DFT results

crystal  symmetry  system  functional  remark  result
SrNiGe  Pnma  -  r2SCAN meta-GGA  -  elongation of the equilibrium shape 1.58; flatness of the equilibrium shape 1.17; share of the equilibrium shape on its main form of face 32 %; mean surface energy of the equilibrium shape 0.86 J/m²; formation energy of a 5 nm particle -0.390 eV per atom; sphericity of the equilibrium shape 0.90
La3NiIr2  #62  -  DFT (PBEsol)  -  net magnetic moment 0.00 μB per atom
In7BSe20  #8  -  r²SCAN+rVV10  -  volume 26.9 Å³ per atom
CuGe64  #166  temperature: 1200  PET-MAD, by classical dynamics at 300 K  -  linear thermal expansion at 300 K in dynamics under a universal potential 7.6 10⁻⁶/K
Sr23CuNb4O32  #8  -  r2SCAN meta-GGA  -  formation energy -2.94 eV per atom
Ca2SnO4  #55  (1 1 1)-oriented surface  r²SCAN+rVV10  -  semilocal electron affinity 2.08 eV; semilocal ionisation energy 5.59 eV
Sc3SiSe2  #71  -  r2SCAN meta-GGA  -  density 4.33 g/cm³; energy above competing phases -1 meV/atom; cohesive energy 5.18 eV/atom; states at Fermi level 0.32 per eV per atom
V4Ga2N  #141  -  r2SCAN meta-GGA  -  density 6.68 g/cm³; energy above competing phases 66 meV/atom; cohesive energy 4.74 eV/atom; states at Fermi level 0.45 per eV per atom
SmAuCd  #189  -  r2SCAN meta-GGA  4f moments left out  net magnetic moment 0.00 μB per atom
Pd5TlS  #123  -  r2SCAN meta-GGA  -  bulk modulus 148 GPa
BaMgNi  #11  -  r²SCAN+rVV10  -  volume 29.7 Å³ per atom
Ag3BiSe4  #13  -  HSE06 hybrid DFT  -  computed band gap 0.27 eV
Y5CuTe4  #87  (3 1 0)-oriented surface  r²SCAN+rVV10  -  work function 3.26 eV
La2NiRh  #38  -  r2SCAN meta-GGA  -  bulk modulus 69 GPa
Mo3Ni2N  P4132  -  r2SCAN meta-GGA  -  density 9.65 g/cm³; energy above competing phases -47 meV/atom; cohesive energy 5.44 eV/atom; states at Fermi level 0.39 per eV per atom
ZrAl  Fm-3m  -  r2SCAN meta-GGA  -  net magnetic moment 0.00 μB per atom
Mg2PdCd2  #139  -  r2SCAN meta-GGA  -  shear modulus 25 GPa; Young's modulus 67 GPa
Sc5Se7  C2/m  -  r2SCAN meta-GGA  -  elongation of the equilibrium shape 1.01; flatness of the equilibrium shape 1.322; share of the equilibrium shape on its main form of face 51 %; mean surface energy of the equilibrium shape 0.49 J/m²; formation energy of a 5 nm particle -1.804 eV per atom; sphericity of the equilibrium shape 0.85
beta-Ga2Se3  Cc  (13-3) surface  r²SCAN+rVV10  -  surface energy 0.60 J/m²
BaCo2(PO4)2  #147  -  r²SCAN+U  -  formation energy -2.44 eV per atom
Mg7Ag2  P-3m1  -  r2SCAN meta-GGA  -  net magnetic moment 0.00 μB per atom
dolomite-type MgCd(CO3)2  #148  (10-14)-oriented surface  HSE06, as a correction to r²SCAN+rVV10  -  ionisation energy by HSE06 8.10 eV; electron affinity by HSE06 2.31 eV
CuMnGaS3  #20  -  r²SCAN+rVV10  -  mean electron effective mass 0.67 electron masses
PrIn7Se20  #8  -  r²SCAN+rVV10  -  formation energy -0.53 eV per atom